amorphous SiO2 surface with 4.1 OH groups per nm², band of the antisymmetric N-C stretch of CH3 bonded to N (mixed with the antisymmetric Si-O stretch of O bonded to two Si; the lower in wavenumber of 2 such; one mode per cell) at the reacting site after the step O-H* + SiMe2(NMe2)2 → O-SiMe(NMe2)2* + CH4, 1.5 nm² supercell by r2SCAN+rVV10 (remark: one small patch, and a learned potential made the glass; the product may have lower forms) => mean length of the stretching bonds 1.471 Å, Cartesian force constant between the bond's two atoms (along the bond) 18.5 eV/Å², share of the named motion in the band 40 %